Computed values

According to transition-state theory on rev-vdW-DF2//r2SCAN+rVV10, the reaction O-H* + HfCl4 → O-HfCl3* + HCl at a full inhibitor layer of bis(dimethylamino)dimethylsilane (bound by SiMe2(NMe2)2 + 2 H* → SiC4H13N* + C2H7N; 2.0 per nm²), less one molecule per cell, on amorphous WO3 with 4.1 OH per nm² (a model of tungsten's native oxide) (1.46 nm² cell, gas at 10 Pa) (remark: not checked against measurements; an unconfirmed saddle; one patch of a glass that a learned potential made; with estimated vibrations) has an activation energy of the reaction from the adsorbed state, from the local Arrhenius slope at 250 °C of 0.56 eV, a log10(k/s⁻¹) from the adsorbed state at 250 °C of 7.7, a log10 of the reverse rate constant in s⁻¹ at 250 °C of 6.2 and a log10 of the reaction probability at 250 °C of 0.0.

At the DFT-HSE06 level, a Sn dopant on an In site next to a missing In atom in c-In2O3 (charge -1, spin 1/2, on the In site with 6 O at a mean 2.18 Å and the In site with 6 O at a mean 2.19 Å, about C1 symmetry, nucleus: In with 6 O at 2.16 to 2.20 Å, 2.2 Å from the atom with the most spin) (remark: this charge is never the stable one) shows a NQCC of ¹¹⁵In of 171 MHz, an asymmetry of the EFG tensor of 0.14, a local spin population from Voronoi analysis of -0.006 electrons, a l = 0 projected spin population in the atom's PAW sphere of -0.006 electrons, an atomic p spin population ρ_p (PAW sphere) of -0.006 electrons and a N_d↑ − N_d↓ in the atom's PAW sphere of 0.003 electrons.

At the r2SCAN+rVV10 level, HfCl4 on GaN(10-10) (F on every top Ga, H on every top N, one each) (molecular adsorption, coverage 1.01 nm⁻²) (remark: at best metastable, as a reacted form is lower in r2SCAN+rVV10) shows a net QTAIM charge of the adsorbate of 0.03 e and a vacuum level shift ΔE_vac due to adsorption of 0.90 eV.

At the r2SCAN+rVV10 with PBEsol's Born charges and ε∞ level, Mg-doped rutile TiO2 with 1 Mg replacing Ti and 1 O vacancy per 8 formula units (fully strained single-domain (110) epilayer on MoO2, lowest-energy configuration sampled, SG P1, axes as in ideal rutile, a ≤ b, at 0 K and constant strain) (remark: this method missed its lab check; for one orientation of the dopants; the cell is polar, so this may be a frozen ferroelectric's response; undoped rutile TiO2 comes out much too soft) shows an out-of-plane dielectric constant between fields of ±1 MV/cm of 38.4, an out-of-plane ΔP at 1 MV/cm (stiffer polarity) of 3.25 μC/cm2 and an out-of-plane energy storage density at 1 MV/cm (stiffer polarity) of 1.61 J/cm³.